First-principles data

rock-salt nickel(II) oxide, nickel-site aluminum, 12.5% Al / PBEsol (remark: not the ground state; doubtful) / spin polarisation of the electronic states near the Fermi level: -6.04 % / M_tot per cell: 2.463 μB / maximum site-projected spin moment: 0.350 μB
GaNiS2Br2 (Pmm2, No. 25) / rVV10 / spin polarisation of the electronic states near the Fermi level: 33.53 %
ZnCeSbO (P4/nmm, No. 129), (100) surface plane, 6.1 Å film / PBEsol / spin polarisation of the electronic states near the Fermi level: 84.31 % / maximum site-projected spin moment: 0.796 μB
Ni3Fe, (111) film, about 8 Å thick / PBEsol (remark: doubtful) / spin polarisation of the electronic states near the Fermi level: -67.67 %